Simulation summary

1. aluminum antimonate [#109]: r2SCAN D_calc 5.76 g/cc, ΔE vs. competing phases -110 meV per atom, energy of cohesion 5.23 eV atom⁻¹
2. Sc4Hf6RuC8 (scandium hafnium ruthenium carbide) [#10]: r2SCAN D_calc 8.95 g/cc, ΔE vs. competing phases 76 meV per atom, energy of cohesion 7.26 eV atom⁻¹, DOS(E_F) 0.23 per eV per atom
3. La4Zn2TaVO12 [#2]: r²SCAN+U D_calc 7.25 g/cc, ΔE vs. competing phases 23 meV per atom
4. intermetallic SrPd3Be2 [#191]: r2SCAN D_calc 7.50 g/cc, ΔE vs. competing phases -19 meV per atom, energy of cohesion 4.22 eV atom⁻¹, DOS(E_F) 0.29 per eV per atom
5. Ti7MoN8 (titanium molybdenum nitride) [#215]: r2SCAN D_calc 5.90 g/cc, ΔE vs. competing phases 35 meV per atom, energy of cohesion 6.53 eV atom⁻¹, DOS(E_F) 0.44 per eV per atom
6. RbPbBiTeO6 [#31]: r2SCAN D_calc 7.83 g/cc, energy of cohesion 3.88 eV atom⁻¹
7. Cs2BeO2 [I4/mmm]: r2SCAN D_calc 4.18 g/cc, ΔE vs. competing phases 93 meV per atom, energy of cohesion 4.03 eV atom⁻¹
8. W9PbAs2 (tungsten lead arsenide) [#123]: r2SCAN D_calc 16.20 g/cc, ΔE vs. competing phases 87 meV per atom, DOS(E_F) 0.43 per eV per atom
9. intermetallic Mn3Fe9Co [#1]: r2SCAN D_calc 7.70 g/cc, ΔE vs. competing phases 103 meV per atom, energy of cohesion 4.29 eV atom⁻¹, DOS(E_F) 0.64 per eV per atom
10. La10Ir23 [P-3m1]: r2SCAN D_calc 15.47 g/cc, ΔE vs. competing phases 35 meV per atom, energy of cohesion 6.83 eV atom⁻¹, DOS(E_F) 0.56 per eV per atom
11. Mg2SnSiAs4 [#82]: r²SCAN+rVV10 D_calc 4.08 g/cc, ΔE vs. competing phases 3 meV per atom, energy of cohesion 3.42 eV atom⁻¹
12. MgRhP [Pnma]: r2SCAN D_calc 5.94 g/cc, ΔE vs. competing phases 19 meV per atom, energy of cohesion 4.31 eV atom⁻¹, DOS(E_F) 0.38 per eV per atom